{"compound": "CuInTiS3", "space_group": "Cmcm", "system": "(010) surface, another cut", "method": "r2SCAN+rVV10", "surface energy γ [J/m²]": 0.37}
{"compound": "Na2Ca(O2)2", "space_group": "I-42d", "method": "HSE06", "formation energy [eV/atom]": -1.48}
{"compound": "Ba2Th3O8", "space_group": "P-1", "method": "HSE06", "theoretical direct band gap [eV]": 4.48, "volumetric mass density [g/cm^3]": 7.47, "energy relative to the most stable decomposition products [meV/atom]": 88}
{"compound": "Zn8CuCa7O16", "space_group": "Pmn2_1", "method": "r2SCANh", "theoretical direct band gap [eV]": 2.19, "volumetric mass density [g/cm^3]": 5.03, "energy relative to the most stable decomposition products [meV/atom]": 70}
{"compound": "calcium metatantalate (CaTa2O6)", "space_group": "Pbcn", "method": "r²SCAN", "net magnetization [μB/atom]": 0.00}
{"compound": "Pt5HgBa12O18", "space_group": "P-1", "method": "HSE06", "formation energy [eV/atom]": -2.01}
{"compound": "lanthanum monosilicide (LaSi)", "space_group": "I4_1/amd", "method": "r2SCAN+rVV10", "site magnetic moment (max.) [μ_B]": 0.20, "saturation magnetization [T]": 0.00, "absolute DOS spin polarization at E_F [%]": 0.00, "E(lowest non-FM order) − E(FM) [meV per magnetic atom]": -18}
{"compound": "ordered Sc4C2SI0.5Br0.5", "space_group": "Pmm2", "method": "r²SCAN", "⟨γ⟩_Wulff [J/m²]": 0.35, "surface area fraction of the dominant form on the equilibrium crystal shape [%]": 80, "flatness of the minimum-surface-energy crystal shape": 7.59, "elongation of the crystal's equilibrium form": 1.02, "Wadell sphericity of the Wulff polyhedron": 0.51, "nanoparticle formation energy (size 5 nm) [eV/atom]": -1.210}
{"compound": "RuZnN2", "space_group": "I-42d", "system": "(1 1 2) slab", "method": "r²SCAN", "surface energy γ [J/m²]": 1.11}
{"compound": "Li11P4O16", "space_group": "P2_1/m", "method": "r²SCAN", "remark": "the magnetic order is undecided", "net magnetization [μB/atom]": 0.03}
{"compound": "HfRu2Ge", "space_group": "Fm-3m", "method": "r²SCAN", "net magnetization [μB/atom]": 0.00}
{"compound": "WSiO5", "space_group": "P4/n", "method": "r2SCAN+U+rVV10", "net magnetization [μB/atom]": 0.00}